First-principles data

wurtzite GaN with Be on 2.08% of the cation sites and O on 2.08% of the anion sites, stress-free, one quasi-random Ga47BeN47O cell by r2SCAN+rVV10 (remark: not checked against measurements) → static dielectric constant in the c-plane, strain-clamped 9.70, static dielectric constant parallel to c at constant strain, ε_∥^S 10.55
Zn-Si co-doped wurtzite AlN with 16.7% Zn and 16.7% Si on the cation sites, (0001) film, +1% biaxial strain, one Al₃₂Zn₈Si₈N₄₈ SQS by DFT (LDA) (remark: not checked against measurements) → static dielectric constant in the c-plane, strain-clamped 9.06, static dielectric constant parallel to c at constant strain, ε_∥^S 10.24
w-BeO:Mg with Mg at 25% of cation sites, σ = 0, single SQS configuration, Be₃₆Mg₁₂O₄₈ by DFT-HSE06 (remark: not checked against measurements) → static dielectric constant in the c-plane, strain-clamped 7.58, static dielectric constant parallel to c at constant strain, ε_∥^S 9.60, ε_∞ perpendicular to c 2.89, extraordinary component of the high-frequency dielectric tensor, E ∥ c 2.94
wurtzite-type Al₀.₇₅Sc₀.₂₅N containing Zr at 12.5% of cation sites and charge-balancing cation vacancies at 4.17% of cation sites, σ = 0, single SQS configuration, Al₂₈Sc₁₂Zr₆N₄₈ by DFT-r2SCAN → static dielectric constant in the c-plane, strain-clamped 10.36, static dielectric constant parallel to c at constant strain, ε_∥^S 17.44